compound & system & theory & remark & core-level Hf 4f7/2 binding-energy shift (relative to the substrate's own line) [eV] \\
\hline
amorphous HfO2 with 6.7 OH groups/nm² & surface Hf atom (bonded to 6 O, and to Cl of the adsorbate; 1.4 Å below the adsorbate-free surface's top heavy atom) beside intact adsorbed SiMeCl3, θ = 0.84 nm⁻² & HSE06 ΔSCF on r²SCAN+rVV10 geometries & its lab check passed, but had no case like this; one small patch, and a learned potential made the glass; at best metastable, as a reacted form is lower; a bond of the surface opens; less sure for a transition metal in a compound & 0.77 \\